With r2SCAN meta-GGA, we obtain for RaFeAsO (space group P4/nmm) a net magnetization of 0.07 μ_B/atom.

Calculations on ScMgIr4 (space group F-43m) with r2SCAN meta-GGA yield a zz component of the Ir electric-field-gradient tensor in its principal axis system of -20.7 ×10²¹ V/m², a (Vxx − Vyy)/Vzz at the Ir site of 0.00, a magnitude of CQ(Ir) of 409 MHz and a highest Ir NQR frequency of 205 MHz.